DFT results

With r2SCAN+rVV10, we obtain for wurtzite-type AlN with strontium substituted on 8.33% and tin on 8.33% of the cation sites (zero external stress, single Al₄₀Sr₄Sn₄N₄₈ SQS cell, concerted ferroelectric switching via layered hexagonal geometry) (remark: not checked against measurements) a ferroelectric switching barrier of 308.6 meV per formula unit, an energy of the switched state relative to the initial state, with the dopant sites unchanged of 12.1 meV per formula unit and a spontaneous polarization Ps (half the switched charge along c) of 126.6 μC/cm².
Calculations on wurtzite-type AlN with magnesium substituted on 16.7% and hafnium on 16.7% of the cation sites ((0001) layer, -1% biaxial strain, one quasi-random Al₃₂Mg₈Hf₈N₄₈ structure, lowest polarization-inversion path found with no constraint on the path, 48 formula units) with HSE06 on r2SCAN+rVV10 geometries (remark: not checked against measurements) yield a ferroelectric switching barrier of 66.5 meV per formula unit.
With r2SCAN, we obtain for polar orthorhombic (Pca21) HfO2 with Sr on 6.25% of the cation sites and compensating vacancies on 3.12% of the O sites, with the dopants filling adjacent cation planes in turn, normal to the polar phase's c axis (stress-free, Hf30Sr2O62 cell, uniform polarization reversal with the polar and spacer layers swapping roles) (remark: not checked against measurements) a ferroelectric switching barrier of 91.9 meV per formula unit, an energy of the switched state relative to the initial state, with the dopant sites unchanged of 56.9 meV per formula unit and a spontaneous polarization Ps (half the switched charge along c) of 44.6 μC/cm².